Calculations on ThWOs2 (R-3m) with r²SCAN yield a total magnetic moment per atom of 0.00 μB per atom.
Calculations on BaFeAlTe4 (Imm2) with HSE06 yield a calculated electronic band gap of 0.14 eV.